{"formula": "Hf₃ZrO₈", "sg": "Amm2", "case": "+0.75% biaxial strain parallel to (001)", "xc": "DFT-PBE", "conduction-band effective mass [m_e]": 0.90}
{"formula": "RbPF₆", "sg": "R3̄", "xc": "r2SCAN+D4", "conduction-band effective mass [m_e]": 0.57}
{"formula": "GeSiO4", "sg": "P2/c", "case": "+2% biaxial strain in the (001) plane, other dimensions held", "xc": "DFT-r2SCAN", "conduction-band effective mass [m_e]": 0.30}
{"formula": "Mg2GeSiO6", "sg": "R3", "case": "-3.6% biaxial strain in the (0001) plane, other dimensions held", "xc": "DFT-PBEsol", "conduction-band effective mass [m_e]": 0.44}
{"formula": "CaCH₂O₃Cl", "sg": "C2/m", "case": "-1.5% biaxial strain parallel to (001)", "xc": "DFT-PBEsol", "remark": "doubtful", "conduction-band effective mass [m_e]": 2.94}
{"formula": "Li₂TaNbO₆", "sg": "C2", "case": "+1% biaxial strain parallel to (100)", "xc": "SCAN", "conduction-band effective mass [m_e]": 2.41}
{"formula": "Sn₂GeSiO₈", "sg": "Pm", "case": "+0.5% biaxial strain parallel to (001)", "xc": "DFT-PBE", "conduction-band effective mass [m_e]": 0.21}
{"formula": "paraelectric LiNbO3", "sg": "R-3c", "case": "at 1.5 GPa", "xc": "DFT-PBEsol", "conduction-band effective mass [m_e]": 0.59}
{"formula": "Al₄P₃As", "sg": "Amm2", "xc": "WC", "conduction-band effective mass [m_e]": 0.30}
{"formula": "Au₃PS₄", "sg": "Pmn2₁", "case": "at the lattice parameters of Ag₃PS₄", "xc": "DFT-PBEsol", "conduction-band effective mass [m_e]": 0.45}
{"formula": "LiBiZr2Se6", "sg": "Pmm2", "case": "at 2 GPa", "xc": "DFT-PBEsol", "remark": "doubtful: the gap is so narrow that the bands may be inverted", "conduction-band effective mass [m_e]": 0.42}
{"formula": "Zn₅MnSe₂Te₄", "sg": "Cm", "xc": "DFT-PBE", "conduction-band effective mass [m_e]": 0.08}
{"formula": "Y3Au3Sb4", "sg": "I-43d", "case": "-1.2% biaxial strain in the (001) plane", "xc": "DFT-r2SCAN", "conduction-band effective mass [m_e]": 0.26}
{"formula": "Zn₈S₇Se", "sg": "P3m1", "xc": "DFT (LDA)", "conduction-band effective mass [m_e]": 0.15}
{"formula": "CsAuAgCl₃", "sg": "Ama2", "case": "+3.6% biaxial strain parallel to (001)", "xc": "BLYP", "conduction-band effective mass [m_e]": 0.87}
{"formula": "BiSbTe₃", "case": "isolated sheet", "xc": "DFT-PBE", "conduction-band effective mass [m_e]": 0.09}
{"formula": "PbTi2SnO6", "sg": "P4/mmm", "xc": "WC", "remark": "doubtful", "conduction-band effective mass [m_e]": 0.63}
{"formula": "MgZr₂O₅", "sg": "Cmcm", "xc": "DFT-r2SCAN", "conduction-band effective mass [m_e]": 1.55}
{"formula": "ZrSiC₂", "sg": "Cm", "case": "at 6 GPa", "xc": "DFT (LDA)", "remark": "doubtful: the gap is so narrow that the bands may be inverted", "conduction-band effective mass [m_e]": 1.93}
{"formula": "ScGa₂BAs₄", "sg": "Pm", "xc": "GLLB-SC", "conduction-band effective mass [m_e]": 0.08}
{"formula": "YScAlN₃", "sg": "C2/m", "xc": "PW91", "conduction-band effective mass [m_e]": 0.28}
{"formula": "Sn₂Pt₂S₇Se", "sg": "Cm", "case": "uniaxially strained by +3% along [100]", "xc": "r2SCAN+rVV10", "conduction-band effective mass [m_e]": 0.57}
{"formula": "Ag₂ZnC₄N₄S₄", "sg": "C2/c", "case": "uniaxially strained by -1.5% along [100]", "xc": "DFT-PBEsol", "remark": "doubtful: the result may have an error that comes from the set-up or the analysis", "conduction-band effective mass [m_e]": 1.17}
{"formula": "ZrTi₃O₈", "sg": "P2/m", "case": "ε_biax = +3% in the (100) plane, all other strains zero", "xc": "GFN1-xTB (tight binding)", "conduction-band effective mass [m_e]": 1.84}
{"formula": "YAg₂AlH₈", "sg": "I4̄", "xc": "DFT-PBEsol", "conduction-band effective mass [m_e]": 0.34}
{"formula": "ilmenite CdSnO₃", "case": "-1% biaxial strain parallel to (0001)", "xc": "DFT-PBEsol", "conduction-band effective mass [m_e]": 0.17}
{"formula": "La₂ScAlO₆", "sg": "P4/mmm", "case": "at 3 GPa", "xc": "DFT-PBEsol", "conduction-band effective mass [m_e]": 0.54}
{"formula": "Sc2InN3", "sg": "P-3m1", "xc": "DFT-PBE", "conduction-band effective mass [m_e]": 0.36}
{"formula": "RbNaLi₂O₂", "sg": "Pmn2₁", "case": "+2.4% uniaxial deformation along [001], cell otherwise fixed", "xc": "DFT-PBEsol", "conduction-band effective mass [m_e]": 0.45}
{"formula": "SnGeSi₂O₈", "sg": "Pmmm", "case": "uniaxially strained by +0.5% along [010]", "xc": "AM05", "conduction-band effective mass [m_e]": 0.30}
{"formula": "Ba₂LaTaO₆", "sg": "C2/m", "xc": "TPSS", "remark": "doubtful", "conduction-band effective mass [m_e]": 0.75}
{"formula": "Sc₅InAlN₇", "sg": "Cm", "case": "-2.4% biaxial strain parallel to (001)", "xc": "DFT-r2SCAN", "conduction-band effective mass [m_e]": 0.43}